HSE06 run on RhIn5 in Pmma, N_i⁰, 24-atom cell finished: density of states within about 0.4 eV of the Fermi energy = 0.306 states/eV per atom
PBEsol run on Rb2PbZnF6 in Fm-3m, Br_F, 1 in 24 finished: substitution energy E_sub = 2.7 eV
HSE06 run on Sr4Ga3Ge in Pmm2, Ca_Sr (next to 5 Ga and 2 Ge), 1 in 16 finished: density of states within about 0.4 eV of the Fermi energy = 0.491 states/eV per atom
PET-OMat-S (machine-learned potential) run on Sc5In2AlN8 in C222, neutral Sc vacancy (site 1 of 4), 48-atom cell, from the pure elements finished: defect formation enthalpy ΔHf = 7.9 eV
HSE06 run on Y4CS3(100) surface in I4/mmm, 10.8 Å film finished: electron work function = 2.1 eV
PBEsol run on MgZn2SSe2 in P3m1, (11-20) surface, 8.0 Å film finished: E_vac − E_CBM = 3.7 eV
r2SCAN+D3(BJ) run on Ti4Ir4Si3Ge in Pm finished: density of states within about 0.4 eV of the Fermi energy = 0.618 states/eV per atom
WC run on PtPd4Bi, (010)-oriented film, about 8 Å thick (on the ordered crystal's own axes) finished: density of states within about 0.2 eV of the Fermi energy = 0.961 states/eV per atom
r2SCAN run on TiTaB3 in Cmcm, (001) surface, 6.1 Å film finished: average nearest-neighbor distance = 1.976 Å, z_max − z_min of the slab's atomic positions = 4.614 Å, shortest interatomic distance = 1.714 Å
r2SCAN+rVV10 run on Fe13Ir3 in P4/mmm finished: formation energy = -0.1 eV/atom
optPBE-vdW run on AuPd2InSn2(10-10) surface in P-3m1, 15.9 Å film finished: computed energy band gap = 0.0 eV
HSE06 run on Ba2MgCu2 in P4/mbm finished: density of states within about 0.4 eV of the Fermi energy = 0.608 states/eV per atom